First-principles data

According to DFT (r2SCAN), VFeCoPt (space group Pmmm, no. 47) has an elastic constant C11 of 272 GPa, an elastic constant C12 of 130 GPa, an elastic constant C13 of 135 GPa, an elastic constant C22 of 323 GPa, an elastic constant C23 of 135 GPa and an elastic constant C33 of 274 GPa.
According to DFT (r2SCAN), CaAg4Ge2 (space group Cmmm, no. 65) has an elastic constant C11 of 116 GPa, an elastic constant C12 of 72.1 GPa, an elastic constant C13 of 38.6 GPa, an elastic constant C22 of 113 GPa, an elastic constant C23 of 71.7 GPa and an elastic constant C33 of 117 GPa.
At the DFT (r2SCAN) level, LaNiRhGaSb (space group P4/nmm, no. 129) shows an elastic constant C11 of 192 GPa, an elastic constant C12 of 64.4 GPa, an elastic constant C13 of 97.3 GPa, an elastic constant C33 of 164 GPa, an elastic constant C44 of 61.4 GPa and an elastic constant C66 of 44.9 GPa.
According to r²SCAN+rVV10, Y3Bi2Te (space group Immm, no. 71) has an elastic constant C44 of 24.5 GPa, an elastic constant C55 of 68.3 GPa and an elastic constant C66 of 24.7 GPa.
At the DFT (r2SCAN) level, Ta6O13 (space group C2/m, no. 12) shows an elastic constant C11 of 234 GPa, an elastic constant C12 of 148 GPa, an elastic constant C13 of 109 GPa, an elastic constant C22 of 436 GPa, an elastic constant C23 of 103 GPa and an elastic constant C33 of 405 GPa.
At the DFT (r2SCAN) level, Ba3Rh(BO3)3 (space group R-3, no. 148) shows an elastic constant C15 of 11.3 GPa.
According to DFT (r2SCAN), Nb4FeGe3 (space group I4/mcm) has an elastic constant C11 of 325 GPa, an elastic constant C12 of 133 GPa, an elastic constant C13 of 92.4 GPa, an elastic constant C33 of 350 GPa, an elastic constant C44 of 68.7 GPa and an elastic constant C66 of 121 GPa.
According to r²SCAN+rVV10, C4H4CoN2O6V2 (space group C2/c, no. 15) has an elastic constant C46 of -1.0 GPa.
At the DFT (r2SCAN) level, Zr3NiIr2ZnAl2 (space group Amm2) shows an elastic constant C11 of 183 GPa, an elastic constant C12 of 153 GPa, an elastic constant C13 of 149 GPa, an elastic constant C22 of 238 GPa, an elastic constant C23 of 104 GPa and an elastic constant C33 of 243 GPa.
At the DFT (r2SCAN) level, LaFeZr2N4 (space group Cmcm) shows an elastic constant C44 of 93.7 GPa, an elastic constant C55 of 95.9 GPa and an elastic constant C66 of 116 GPa.
At the DFT (r2SCAN) level, Ca3InSn3 (space group C2/m, no. 12) (remark: elastically unstable) shows an elastic constant C11 of 69.8 GPa, an elastic constant C12 of 31.4 GPa, an elastic constant C13 of 20.0 GPa, an elastic constant C22 of 67.7 GPa, an elastic constant C23 of 28.2 GPa and an elastic constant C33 of 80.8 GPa.
At the r²SCAN+rVV10 level, LaYP2 (space group R-3m, no. 166) shows an elastic constant C11 of 152 GPa, an elastic constant C12 of 42.8 GPa, an elastic constant C13 of 56.2 GPa, an elastic constant C33 of 143 GPa, an elastic constant C44 of 68.7 GPa and an elastic constant C14 of 18.7 GPa.
According to DFT (r2SCAN), SrRhZn11 (space group C2/m, no. 12) has an elastic constant C44 of 67.3 GPa, an elastic constant C55 of 32.3 GPa, an elastic constant C66 of 13.6 GPa, an elastic constant C15 of 1.7 GPa, an elastic constant C25 of 2.8 GPa and an elastic constant C35 of -5.9 GPa.
At the DFT (r2SCAN) level, Ca8Ir2Cu (space group Cm, no. 8) shows an elastic constant C44 of 13.7 GPa, an elastic constant C55 of 14.7 GPa, an elastic constant C66 of 7.6 GPa, an elastic constant C15 of -8.6 GPa, an elastic constant C25 of -1.0 GPa and an elastic constant C35 of 2.6 GPa.
At the r²SCAN+U+rVV10 level, C3H4FeO5 (space group Pc) shows an elastic constant C44 of 18.3 GPa, an elastic constant C55 of 6.2 GPa, an elastic constant C66 of 5.9 GPa, an elastic constant C15 of 3.3 GPa, an elastic constant C25 of -1.4 GPa and an elastic constant C35 of -2.4 GPa.
According to DFT (r2SCAN), ScPd2Ga2Sn (space group P-3m1) has an elastic constant C11 of 154 GPa, an elastic constant C12 of 94.8 GPa, an elastic constant C13 of 63.0 GPa, an elastic constant C33 of 124 GPa, an elastic constant C44 of 1.4 GPa and an elastic constant C14 of 2.2 GPa.
According to DFT (r2SCAN), Ba3Ga3N5 (space group C2/c, no. 15) has an elastic constant C46 of -0.5 GPa.
According to DFT (r2SCAN), SrGeTeO6 (space group P-31c) has an elastic constant C11 of 260 GPa, an elastic constant C12 of 111 GPa, an elastic constant C13 of 55.6 GPa, an elastic constant C33 of 129 GPa, an elastic constant C44 of 45.0 GPa and an elastic constant C15 of 19.8 GPa.
According to DFT (r2SCAN), Ru2Zn3Sn2 (space group Pnma) has an elastic constant C44 of 80.3 GPa, an elastic constant C55 of 65.2 GPa and an elastic constant C66 of 60.2 GPa.
According to DFT (r2SCAN), Ag5Cl5F2 (space group C2/m) has an elastic constant C11 of 46.9 GPa, an elastic constant C12 of 38.2 GPa, an elastic constant C13 of 25.6 GPa, an elastic constant C22 of 74.3 GPa, an elastic constant C23 of 26.6 GPa and an elastic constant C33 of 39.6 GPa.
According to DFT (r2SCAN), Pd2Tl (space group Pnma) has an elastic constant C11 of 159 GPa, an elastic constant C12 of 115 GPa, an elastic constant C13 of 89.8 GPa, an elastic constant C22 of 162 GPa, an elastic constant C23 of 123 GPa and an elastic constant C33 of 193 GPa.
According to DFT (r2SCAN), ScCu4P2 (space group P4_2/mnm, no. 136) has an elastic constant C11 of 210 GPa, an elastic constant C12 of 106 GPa, an elastic constant C13 of 98.5 GPa, an elastic constant C33 of 240 GPa, an elastic constant C44 of 63.1 GPa and an elastic constant C66 of 66.4 GPa.
According to DFT (r2SCAN), CuTaO3F (space group P-1, no. 2) has an elastic constant C24 of 17.4 GPa, an elastic constant C25 of -1.8 GPa, an elastic constant C26 of -61.1 GPa, an elastic constant C34 of 44.2 GPa, an elastic constant C35 of 31.5 GPa and an elastic constant C36 of -24.3 GPa.
According to DFT (r2SCAN), Y4C2As (space group Cmcm) has an elastic constant C44 of 55.8 GPa, an elastic constant C55 of 70.4 GPa and an elastic constant C66 of 79.1 GPa.
At the r²SCAN+rVV10 level, ordered Cd0.5Zn0.5Te (space group P-4m2, no. 115) shows an elastic constant C11 of 75.6 GPa, an elastic constant C12 of 24.9 GPa, an elastic constant C13 of 39.8 GPa, an elastic constant C33 of 63.9 GPa, an elastic constant C44 of 24.4 GPa and an elastic constant C66 of 11.2 GPa.
According to DFT (r2SCAN), MnRuIr4 (space group Pmmm, no. 47) has an elastic constant C44 of 203 GPa, an elastic constant C55 of 138 GPa and an elastic constant C66 of 242 GPa.
According to DFT (r2SCAN), Ca5LaAg6 (space group Cmmm, no. 65) has an elastic constant C44 of 20.2 GPa, an elastic constant C55 of 19.3 GPa and an elastic constant C66 of 15.3 GPa.
At the DFT (r2SCAN) level, Ba3ZrTi2O9 (space group P-3m1) shows an elastic constant C11 of 325 GPa, an elastic constant C12 of 101 GPa, an elastic constant C13 of 97.0 GPa, an elastic constant C33 of 325 GPa, an elastic constant C44 of 109 GPa and an elastic constant C14 of 5.3 GPa.
At the r²SCAN+rVV10 level, KLiPbS2 (space group C2/m) (remark: elastically unstable) shows an elastic constant C44 of -0.5 GPa, an elastic constant C55 of 8.9 GPa, an elastic constant C66 of 0.0 GPa, an elastic constant C15 of -0.8 GPa, an elastic constant C25 of -7.1 GPa and an elastic constant C35 of -9.8 GPa.
According to DFT (r2SCAN), Ba2SrO3 (space group Fddd, no. 70) has an elastic constant C44 of 38.6 GPa, an elastic constant C55 of 47.1 GPa and an elastic constant C66 of 40.1 GPa.
At the DFT (r2SCAN) level, Ca2InRuO6 (space group C2/m, no. 12) shows an elastic constant C46 of -11.0 GPa.
According to DFT (r2SCAN), Gd2MgGe2 (space group P4/mbm, no. 127) has an elastic constant C11 of 125 GPa, an elastic constant C12 of 43.8 GPa, an elastic constant C13 of 50.1 GPa, an elastic constant C33 of 137 GPa, an elastic constant C44 of 76.6 GPa and an elastic constant C66 of 67.7 GPa.